Computed values

With DFT-HSE06, we obtain for SrTa4O11 (P6322) a magnetic moment per atom of 0.00 μ_B/atom.
Calculations on La2 O1 Y2 (P4/mmm) with DFT-r2SCAN yield a magnetic moment per atom of 0.00 μ_B/atom.
With DFT-r2SCAN, we obtain for SmPdGa (Pnma) (remark: 4f moments left out) a magnetic moment per atom of 0.00 μ_B/atom.
Calculations on Ca2 O1 Sb2 Sr2 (I4/mmm) with r2SCAN+rVV10 yield a magnetic moment per atom of 0.00 μ_B/atom.
With DFT-PBEsol, we obtain for Ca3 Ga4 Rh4 (I-43m) a magnetic moment per atom of 0.00 μ_B/atom.
With r2SCAN+rVV10, we obtain for Be4 Cd1 Te5 (I-4) a magnetic moment per atom of 0.00 μ_B/atom.
With DFT-r2SCAN, we obtain for Al2 Cu3 Pd4 (P-3m1) a magnetic moment per atom of 0.00 μ_B/atom.
Calculations on Be1 Cu2 Si1 Te4 (I-42m) with HSEsol yield a magnetic moment per atom of 0.00 μ_B/atom.
Calculations on LaCoNiAs2 (I-4m2) with DFT-r2SCAN yield a magnetic moment per atom of 0.00 μ_B/atom.
With HSE06+D3, we obtain for B4 Mg1 (Pnma) a magnetic moment per atom of 0.00 μ_B/atom.
Calculations on La1 Ni2 Sc1 Si2 (P-3m1) with DFT-r2SCAN yield a magnetic moment per atom of 0.00 μ_B/atom.
In experiments on Ti3Co20B6 (phase not stated), the saturation moment per atom is 0.469 μB (4.2 K, at 1.8 T). Calculations on tau-Ti3Co20B6 with DFT-r2SCAN yield a magnetic moment per atom of 0.81 μ_B/atom.
Calculations on C2 Sb1 Ti3 (P63/mmc) with DFT-r2SCAN yield a magnetic moment per atom of 0.00 μ_B/atom.
Calculations on Ca1 O4 Y2 (Pnma) with DFT-HSE06 yield a magnetic moment per atom of 0.00 μ_B/atom.
With DFT-HSE06, we obtain for Ba1 Mg1 O8 Si2 Sr2 (P-3m1) a magnetic moment per atom of 0.00 μ_B/atom.
Calculations on Ag1 Cu2 P1 S4 (I-42m) with DFT-r2SCAN yield a magnetic moment per atom of 0.00 μ_B/atom.